DFT results

[HSE06] SrCaVO4 (space group I4mm): max. atomic spin moment ms = 0.814 Bohr magnetons
[MACE-MPA-0 (machine-learned potential)] Fe5CuSe6 (space group R-3): softest optical mode frequency at q = 0 (negative if unstable) = 33.42 cm^-1
[PBEsol] CSi7 (space group P-4m2): bulk modulus K = 108 GPa
[LDA (VWN)] Ni2PdIn3 (space group Cmmm), (001) plane strained biaxially by +3%, remaining dimensions unchanged: DOS within ~0.2 eV of EF = 0.560 states/eV per atom
[rev-vdW-DF2] AlBSb2 (space group Pmma), P = 3 GPa: distance from antimony to the furthest atom in its first coordination sphere = 2.330 Å, volumetric strain = -18.77 %
[PBE] CrCl3, nanosheet, strained +3% along both in-plane axes: magnetic moment per atom = 0.75 μ_B/atom
[SevenNet-l3i5 (machine-learned potential)] FePtAs (space group P-62m) (remark: without LO-TO splitting): top zone-centre optical mode = 225 cm^-1
[LDA] ordered Ge0.5Si0.5O2 (space group P63): calculated band gap Eg = 4.32 eV
[PET-MAD-S 1.6 (machine-learned potential)] fluorite-type CoSi2, [001]–[110] shear strain: +3%: softest optical mode frequency at q = 0 (negative if unstable) = 297.3 cm^-1
[PET-OMat-S (machine-learned potential)] AlMoCo2 (space group Cmmm): GH = 61.56 GPa, isotropic Young's modulus in the Voigt–Reuss–Hill (VRH) scheme = 167.5 GPa, ν_VRH = 0.360, longitudinal sound velocity vl (polycrystalline) = 5.947 km s⁻¹, shear sound speed (polycrystalline) = 2.778 km s⁻¹, Debye temperature from elastic constants = 400.9 K
[PBE] ordered NiGe0.5Si0.5 (space group Pmn21), +2.4% [001] uniaxial strain, lateral dimensions fixed: average nearest-neighbor distance = 2.335 Å, shortest bond length from Ge to its first coordination sphere = 2.378 Å, distance from germanium to the furthest atom in its first coordination sphere = 2.787 Å
[LDA+U] anatase TiO2 (space group I41/amd), -1.6% biaxial strain in the (100) plane: average electron effective mass = 0.60 m0 [lab value: unstrained TiO2 (anatase, I41/amd): electron mass 1 m_e (single crystal)]